Al3CuY2 (Cm) / DFT (r2SCAN) / nearest neighbours (Cu–Al): 2.53 Å / nearest neighbours (Al–Al): 2.65 Å / nearest neighbours (Y–Al): 3.04 Å / nearest neighbours (Y–Cu): 3.06 Å
In2Pd3Pt3 (Pmmm) / DFT (r2SCAN) / nearest neighbours (Pd–In): 2.82 Å / nearest neighbours (Pd–Pt): 2.82 Å / nearest neighbours (Pt–Pt): 2.82 Å
As2Ca6NS (P2_1/c) / DFT (r2SCAN) / nearest neighbours (Ca–N): 2.40 Å / nearest neighbours (Ca–S): 2.73 Å / nearest neighbours (Ca–As): 2.95 Å
Ca2FeNi3As4 (P-4m2) / DFT (r2SCAN) / nearest neighbours (Ni–As): 2.36 Å / nearest neighbours (Fe–As): 2.44 Å / nearest neighbours (Ca–As): 3.13 Å
MnS5SbSn2 (Cmc2_1) / r²SCAN+rVV10 / nearest neighbours (Mn–S): 2.29 Å / nearest neighbours (Sn–S): 2.52 Å / nearest neighbours (Sb–S): 2.55 Å
Bi3Zr (Cmcm) / r²SCAN+rVV10 / nearest neighbours (Zr–Bi): 3.05 Å / nearest neighbours (Bi–Bi): 3.07 Å
Ba3O9Te2 (R-3c) / DFT (r2SCAN) / nearest neighbours (Te–O): 1.86 Å / nearest neighbours (Ba–O): 2.86 Å
Ca3Cu2Ni (Pnma) / DFT (r2SCAN) / nearest neighbours (Ni–Cu): 2.39 Å / nearest neighbours (Ca–Ni): 2.90 Å
Rb2VI4Br2 (C2/m) / r²SCAN+U+rVV10 / nearest neighbours (V–Br): 2.39 Å / nearest neighbours (V–I): 2.79 Å / nearest neighbours (Rb–Br): 3.63 Å
AuLaPd2 (Pmma) / DFT (r2SCAN) / nearest neighbours (Pd–Pd): 2.70 Å / nearest neighbours (Pd–Au): 2.76 Å / nearest neighbours (La–Pd): 2.92 Å
Ag3In2Zn (C2/c) / DFT (r2SCAN) / nearest neighbours (Ag–Zn): 2.67 Å / nearest neighbours (Zn–In): 2.84 Å
Ge4Ru2Y3 (C2/m) / DFT (r2SCAN) / nearest neighbours (Ru–Ge): 2.42 Å / nearest neighbours (Y–Ge): 2.94 Å
Co2KS2 (I4/mmm) / DFT (r2SCAN) / nearest neighbours (Co–S): 2.33 Å / nearest neighbours (K–S): 3.27 Å
Zr4CoPt (I422) / DFT (r2SCAN) / nearest neighbours (Co–Pt): 2.73 Å / nearest neighbours (Zr–Co): 2.80 Å
RhZr5 (C2/m) / DFT (r2SCAN) / nearest neighbours (Zr–Rh): 2.76 Å / nearest neighbours (Zr–Zr): 3.05 Å
Ca4N8Ta3Zr (R-3m) / DFT (r2SCAN) / nearest neighbours (Ta–N): 2.17 Å / nearest neighbours (Zr–N): 2.23 Å / nearest neighbours (Ca–N): 2.40 Å
beta-B3BiO6 / DFT (r2SCAN) / nearest neighbours (B–O): 1.36 Å / nearest neighbours (Bi–O): 2.23 Å
RbBe4(BO3)3 (Pnma) / DFT (r2SCAN) / nearest neighbours (B–O): 1.34 Å / nearest neighbours (Be–O): 1.58 Å / nearest neighbours (Rb–O): 2.99 Å
BaInSn6 (Amm2) / DFT (r2SCAN) / nearest neighbours (Sn–Sn): 3.04 Å / nearest neighbours (In–Sn): 3.15 Å / nearest neighbours (Ba–Sn): 3.56 Å
C9H10ClNO3S (P-1) / r²SCAN+rVV10 / nearest neighbours (H–N): 1.02 Å / nearest neighbours (C–H): 1.08 Å / nearest neighbours (C–O): 1.22 Å / nearest neighbours (C–C): 1.38 Å / nearest neighbours (O–S): 1.43 Å / nearest neighbours (C–Cl): 1.79 Å
Al2BaNi2 (P4/nmm) / DFT (r2SCAN) / nearest neighbours (Ni–Al): 2.34 Å / nearest neighbours (Ba–Ni): 3.39 Å
Ni6PdPt12 (R-3) / DFT (r2SCAN) / nearest neighbours (Ni–Pt): 2.63 Å / nearest neighbours (Pt–Pt): 2.64 Å / nearest neighbours (Pd–Pt): 2.76 Å
Sc9Sn3N2 (P-3m1) / DFT (r2SCAN) / nearest neighbours (Sc–N): 2.22 Å / nearest neighbours (Sc–Sn): 3.15 Å
Ge4Ir3Pt (Pm) / DFT (r2SCAN) / nearest neighbours (Ir–Ge): 2.45 Å / nearest neighbours (Pt–Ge): 2.49 Å